crystal  symmetry  functional  remark  result
ordered Sb2Te2.5Se0.5  Cm  HSE06  without spin-orbit coupling  computed band-gap energy 0.38 eV
Pd5TlSi  P4/mmm  r²SCAN  -  bulk elastic modulus 158 GPa
ErFe4Ge2  Pnnm  r²SCAN  -  atomic volume 14.8 Å³ per atom
RhHf7(P2O7)8  P1  r²SCAN  -  atomic volume 14.2 Å³ per atom